Computed values

AlTaNi2 (P4/mmm)
functional: GGA-PBEsol
lowest optical phonon at the zone centre (negative if imaginary): 142.8 cm⁻¹

TaWS5 (C2/c)
functional: GAM
calculated band gap: 0.00 eV

brookite TiO2 (Pbca), +1.12% shear strain between [001] and [010]
functional: PET-OMAD-S (machine-learned potential)
energy relative to the unstrained cell: 0.306 meV/atom
shear stress: 0.867 GPa

Mn<sub>3</sub>Se<sub>2</sub>Sn<sub>2</sub> (R-3m), on the lattice of Mn3Sn2S2
functional: GGA-PBEsol
magnetic moment: 0.72 μB per atom

SrB6 (Pm-3m)
functional: r²SCAN
lattice constant a: 4.191 Å
density: 3.439 g/cm³
mean distance to the nearest neighbour: 1.902 Å
measured: a = 4.195 Å (CaB6 type), density = 3.42 g/cm³ (X-ray density)

C<sub>2</sub>LuNi (P4/nmm)
functional: GGA-PBEsol
bulk modulus: 196 GPa

NbSbZr<sub>2</sub> (P4/mmm)
functional: MS-B86bl
density of states within about 0.2 eV of the Fermi level: 0.607 states/eV per atom
mean Fermi velocity: 4.066 10⁵ m/s

Hg<sub>4</sub>Se<sub>2</sub>Te<sub>3</sub>Zn (R3m), +4.5% shear strain between [0001] and [1-100]
functional: BEEF-vdW
energy relative to the unstrained cell: 2.314 meV/atom
shear stress: 0.470 GPa

Cd<sub>2</sub>Mn<sub>2</sub>SSe<sub>3</sub> (P1), +2.4% uniaxial strain along [001]
functional: PBEsol+DMFT
largest lasting moment of a d shell in the paramagnet: 4.822 μB
largest instantaneous moment of a d shell: 4.841 μB

C<sub>4</sub>H<sub>6</sub>N<sub>6</sub>O<sub>3</sub> (C2/c)
functional: LMBJ
remark: doubtful
hole mass (harmonic mean over directions): 6.258 m_e

orthorhombic yttrium orthochromite, -0.8% uniaxial strain along [100]
functional: GGA-PBEsol
remark: not the ground state; doubtful: the result may have an error that comes from the set-up or the analysis
electron effective mass: 1.27 electron masses

strontium yttrium ruthenate (P4/mmm)
functional: r²SCAN
remark: doubtful
density of states within about 0.2 eV of the Fermi level: 0.197 states/eV per atom
spin polarisation near the Fermi level: -5.32 %